First-principles data

* cubic ScAl3(100) deposited on orthorhombic SrBi2Ta2O9(100): r2SCAN+rVV10 (remark: this method failed a lab check: work of separation) interface separation energy 4.93 J m⁻²
* Mo(110)/fluorite-structured CdF2(110) stack: r2SCAN+rVV10 vertical distance across the interface 1.43 Å
* P21/m ZrSe3(001) on F-43m ScNiBi(110): r2SCAN+rVV10 with HSE06 band edges valence band lineup (ZrSe3 measured from ScNiBi) -1.11 eV, conduction band lineup (ZrSe3 measured from ScNiBi) -0.37 eV
* orthorhombic Sb2Se3(100) deposited on scheelite-type SrZnF4(001): r2SCAN+rVV10 interface separation energy 0.26 J m⁻², minimum distance across the interface d_min 2.81 Å, dipole potential step across the interface -0.36 eV